| compound | case | theory | remark | result |
|---|---|---|---|---|
| 6-layer WSe2 multilayer stacked AbA BcB CaC AbA CaC BcB from the bottom up | sites lettered from the bottom, anions in capitals | r2SCAN+rVV10 | not checked against measurements | fraction of the VBM probability density in layer 6 from the bottom 3 %; E_CBM(0.56 Γ→K) − E_vac (top side) -3.787 eV; layer 1 character of the conduction-band minimum (bottom layer = 1) 19 %; layer 2 character of the conduction-band minimum (bottom layer = 1) 32 %; layer 3 character of the conduction-band minimum (bottom layer = 1) 24 %; layer 4 character of the conduction-band minimum (bottom layer = 1) 13 % |
| 6-layer stack of BN in Ab Ca Ab Bc Ab Bc stacking | sites lettered from the bottom, anions in capitals | r2SCAN+rVV10 | not checked against measurements | fraction of the VBM probability density in layer 6 from the bottom 0.00 %; energy of the conduction band bottom at M with the top-side vacuum level set to zero -1.099 eV; layer 1 character of the conduction-band minimum (bottom layer = 1) 2 %; layer 2 character of the conduction-band minimum (bottom layer = 1) 11 %; layer 3 character of the conduction-band minimum (bottom layer = 1) 23 %; layer 4 character of the conduction-band minimum (bottom layer = 1) 47 % |